First-principles data

1. CdZnS2 in P3m1: PBE0 theoretical Eg 3.0 eV
2. orthorhombic CrNb3N4 in Imm2, orthorhombic, -1.5% equibiaxial strain in (010), other strain components zero: DFT (r2SCAN) theoretical Eg 0.0 eV
3. cubic SnTl2Cl6 in Fm-3m, cubic, (001)-plane biaxial strain: -1.2%: DFT (LDA) theoretical Eg 1.5 eV
4. rhombohedral ordered MgSn0.5Ge0.5O3 in R3, rhombohedral: HSE06@PBE theoretical Eg 5.2 eV
5. wurtzite AlAs, +3% equibiaxial strain in (0001), other strain components zero: revPBE+D3(BJ) theoretical Eg 1.4 eV; vs measured: unstrained AlAs (zincblende, F-43m): band gap 2.13 eV (300 K, indirect)
6. cubic RbCl in Fm-3m, cubic, lattice parameters set to CsCl values: DFT-PBE theoretical Eg 4.5 eV; vs measured: unstrained RbCl (rocksalt, Fm-3m): band gap 8.2 eV (80 K, direct, Γ15(3/2)-Γ1 interband threshold, optical absorption)
7. HfZrGe2O8 in I-4: DFT-PBE theoretical Eg 3.9 eV
8. orthorhombic PtRu2Pd3Si3 in Amm2, orthorhombic, +2% equibiaxial strain in (001), other strain components zero: DFT (LDA) theoretical Eg 0.0 eV